Simulation summary

- HgInTeI (P3m1, No. 156), biaxially strained by +1.6% in the (0001) plane: LDA elastic strain energy 2.306 meV per atom, half-trace of the in-plane stress tensor (compression negative) 0.670 GPa
- Sb2Se2Te (R3m, No. 160), [11-20]–[1-100] shear strain: +0.75%: rev-vdW-DF2 elastic strain energy 0.156 meV per atom, shearing stress (τ) 0.230 GPa
- MgAg2SnSe4 (I-42m), -1.5% biaxial strain in the (110) plane: PET-OMAD-S (machine-learned potential) elastic strain energy 2.482 meV per atom, half-trace of the in-plane stress tensor (compression negative) -1.026 GPa
- LaCoGe (P4/nmm), -0.75% biaxial strain in the (001) plane: rVV10 (remark: doubtful) elastic strain energy 0.958 meV per atom
- CsCl-type PdAl, biaxially strained by +1.6% in the (001) plane: optB88-vdW (remark: doubtful: the k-mesh, or the interpolation on it, may be too coarse) elastic strain energy 1.514 meV per atom, half-trace of the in-plane stress tensor (compression negative) 1.540 GPa
- AlGa4NP4 (R3m, No. 160), biaxially strained by -3% in the (0001) plane: PET-OMat-S (machine-learned potential) elastic strain energy 20.96 meV per atom, half-trace of the in-plane stress tensor (compression negative) -6.208 GPa
- SnGe (Amm2), -1% uniaxial strain along [100]: PET-OMAD-S (machine-learned potential) elastic strain energy 0.058 meV per atom, σ_uniaxial (tensile > 0) -0.036 GPa
- CoNiFe6 (Cmmm, No. 65), [010]–[100] shear strain: +4.5%: PET-OMat-S (machine-learned potential) elastic strain energy 8.395 meV per atom, shearing stress (τ) 5.232 GPa
- PtPd2Au (P4/mmm, No. 123), biaxially strained by +2% in the (001) plane: r²SCAN (remark: doubtful) elastic strain energy 4.357 meV per atom
- ordered Cd0.5Hg0.5S (Pna2_1, No. 33), biaxially strained by +1.5% in the (001) plane, cell otherwise fixed: Stillinger-Weber (force field) elastic strain energy 5.267 meV per atom, half-trace of the in-plane stress tensor (compression negative) 2.198 GPa
- Magnéli phase Ti9O17, biaxially strained by +1% in the (010) plane: HSE06 elastic strain energy 2.441 meV per atom, half-trace of the in-plane stress tensor (compression negative) 3.660 GPa
- C14H14N4O6 (P-1, No. 2), +1.5% uniaxial deformation along [100]: rVV10 elastic strain energy 0.068 meV per atom, σ_uniaxial (tensile > 0) 0.160 GPa
- NbMnFe (Imma, No. 74), +1% uniaxial deformation along [100]: PET-OMat-S (machine-learned potential) elastic strain energy 0.523 meV per atom, σ_uniaxial (tensile > 0) 1.246 GPa
- CrRh3 (Pm-3m, No. 221), biaxially strained by +2% in the (001) plane, cell otherwise fixed: r²SCAN (remark: doubtful) elastic strain energy 16.02 meV per atom, half-trace of the in-plane stress tensor (compression negative) 9.017 GPa
- AlIn2Sb3 (Imm2, No. 44), -2% uniaxial deformation along [100]: r²SCAN (remark: doubtful) elastic strain energy 4.770 meV per atom
- Cu6BiSbSe8 (Amm2), +1.2% biaxial strain in the (001) plane: GGA-PBEsol elastic strain energy 1.027 meV per atom, half-trace of the in-plane stress tensor (compression negative) 0.596 GPa
- Mn2FePtPd2 (P4mm, No. 99), +3% uniaxial deformation along [110]: MACE-MPA-0 (machine-learned potential) (remark: not the ground state) elastic strain energy 4.676 meV per atom, σ_uniaxial (tensile > 0) 3.245 GPa
- H4FeO2Cl2 (C2/m, No. 12), +3% strain along [001], no Poisson relaxation: vdW-DF-cx (remark: doubtful) elastic strain energy 1.662 meV per atom
- MoMn2Al5 (I4/mmm), -3% uniaxial strain along [100]: HSE06 (remark: doubtful) elastic strain energy 6.194 meV per atom, σ_uniaxial (tensile > 0) -4.189 GPa
- SrAg2Si2 (I4/mmm, No. 139), biaxially strained by +1% in the (001) plane: PET-OMAD-S (machine-learned potential) elastic strain energy 1.282 meV per atom, half-trace of the in-plane stress tensor (compression negative) 1.101 GPa
- Ti3VB4 (Cm, No. 8), -0.75% uniaxial deformation along [100]: SevenNet-l3i5 (machine-learned potential) elastic strain energy 0.480 meV per atom, σ_uniaxial (tensile > 0) -2.022 GPa
- V2Se3 (C2/m, No. 12), -0.8% uniaxial deformation along [010]: rVV10 elastic strain energy 0.637 meV per atom, σ_uniaxial (tensile > 0) -1.261 GPa
- Ga4AlP2As3 (Imm2, No. 44), biaxially strained by +1.2% in the (010) plane: PET-MAD-S 1.6 (machine-learned potential) elastic strain energy 2.966 meV per atom, half-trace of the in-plane stress tensor (compression negative) 1.784 GPa
- Ta7Co6 (R-3m), +0.5% biaxial strain in the (0001) plane: EAM (force field) elastic strain energy 0.619 meV per atom, half-trace of the in-plane stress tensor (compression negative) 1.349 GPa